First-principles data

At the r²SCAN+rVV10 level, Cu2 Sn1 [P4/nmm, tetragonal] shows a bulk modulus B<sub>0</sub> of 111 GPa.
At the r²SCAN level, As1 Cr7 Mg16 N24 [Pm, monoclinic] (remark: the magnetic order is undecided) shows a maximum atomic magnetic moment μ<sub>max</sub> of 0.90 Bohr magnetons and a saturation magnetisation μ_0M_s of 0.14 T.
According to the study of adsorption in HSE06+D4 (starting from r²SCAN+rVV10's structures), the (111) face of Br4 Li1 Te1 [Cccm, orthorhombic] has an adsorption energy E<sub>ads</sub> of CO calculated using HSE06 with the D4 dispersion correction of -0.30 eV.
At the r²SCAN level, Fe7Ga3 [C2/m] shows a theoretical density of 8.06 g/cm3, a decomposition energy (negative if stable) of 18 meV per atom, an E<sub>coh</sub> per atom of 4.22 eV atom⁻¹ and a DOS at E<sub>F</sub> of 0.42 per eV per atom.
According to r²SCAN, Al11 N1 O15 [P1, triclinic] has a bulk modulus B<sub>0</sub> of 220 GPa.
At the r²SCAN+rVV10 level, Ba3 O6 Sc2 [I4/mmm, tetragonal] shows a smallest energy separation to the next band among states near the valence band maximum of 0.01 eV, a minimum eigenvalue of the hole effective-mass tensor of 1.07 m_0, an energy separation between the VBM and the opposite-spin valence band edge of 0.00 eV and an energy separation to the next band at the valence band maximum of 0.07 eV.
At the r²SCAN level, Sc3InN2 [P63/mmc] shows a volume per atom of 15.1 A^3/atom.
According to r²SCAN, In1 Ir1 [C2/m, monoclinic] has a bulk modulus B<sub>0</sub> of 173 GPa.
According to HSE, pyrochlore Gd<sub>2</sub>Zr<sub>2</sub>O<sub>7</sub> has a theoretical minimum vertical gap between the valence and conduction bands of 4.71 eV.
At the r²SCAN+rVV10 level, a neutral In vacancy in ScInS3 [Cmc21] (In-rich) shows a formation enthalpy of 4.62 eV.
At the r²SCAN+rVV10 level, B4 Os4 Th1 [P4<sub>2</sub>/n, tetragonal] shows a modulus of elasticity in shear of 140 GPa and an E-modulus of 363 GPa.
At the r²SCAN level, Bi1 Pd2 Sc5 [I4/mcm, tetragonal] shows a lowest antisite pair formation energy of 0.90 eV.
According to r²SCAN+rVV10, In2 Ni1 Sn4 Y2 [Cmmm, orthorhombic] has a modulus of elasticity in shear of 43 GPa and an E-modulus of 107 GPa.
At the r²SCAN+rVV10, against HSE06's band edges level, a P-for-Se substitution (P<sub>Se</sub>) in Cd1 Mg1 Se2 [P-4m2, tetragonal] shows a donor depth below E<sub>c</sub> of 2.21 eV, an acceptor level above the VBM of 0.89 eV, an ionisation energy of the defect's deepest level with respect to the closer band edge of 0.89 eV, a defect PL peak position of 1.26 eV and a classical carrier capture barrier ΔE<sub>b</sub> of 1.13 eV.
At the r²SCAN level, La1 Nb1 Si1 [P4/nmm, tetragonal] shows a theoretical bandgap of 0.00 eV.
According to r²SCAN, the (11-21) face of 1:2 ordered perovskite Ba<sub>3</sub>MgNb<sub>2</sub>O<sub>9</sub> has a surface energy γ of 1.15 J/m2.